formula, space group, system, method, remark, electron work function [eV]
orthorhombic CoAsS (cobalt sulfarsenide), Pmn21, "(010) facet, thickness t = 13.6 Å", r2SCAN meta-GGA, -, 4.65
L12 Fe3Ga, Pm-3m, "(311) surface, 6.5 Å film", HSE06 hybrid DFT, -, 4.23
monoclinic CrTi2Te4, C2/m, "(110) facet, thickness t = 10.8 Å", r2SCAN meta-GGA, doubtful, 4.80
hexagonal ScZrCu4Ga2, P-6m2, "(11-20) facet, thickness t = 4.2 Å", HSE06 hybrid DFT, -, 4.08
tetragonal Ti2NbRh3, P4/mmm, "(110) facet, thickness t = 6.2 Å", DFT (PBEsol), -, 4.32
hexagonal La3IrNi2Sn3, P-62m, "(10-10) facet, thickness t = 6.4 Å", r2SCAN meta-GGA, -, 2.56
monoclinic La2NiAu2, C2/m, "(010) facet, thickness t = 8.0 Å", r2SCAN meta-GGA, -, 3.20
monoclinic CoCu5Al4, C2/m, "(010) facet, thickness t = 7.9 Å", DFT (PBEsol), -, 4.74
tetragonal FeCo2Ni2, I4mm, "(110) facet, thickness t = 7.0 Å", HSE06 hybrid DFT, doubtful, 4.20
YRhZn, -, "slab model of the (10-10) surface, ca. 12 Å thick, in the ordered crystal's own setting, outermost Rh sites occupied by Co", HSE06 hybrid DFT, -, 3.00
hexagonal Y3PtAu2In3, P-62m, "(10-10) facet, thickness t = 13.3 Å", r2SCAN meta-GGA, -, 3.49
monoclinic In2Au2Sn, P21/m, "(010) facet, thickness t = 7.1 Å", DFT-LDA, -, 4.52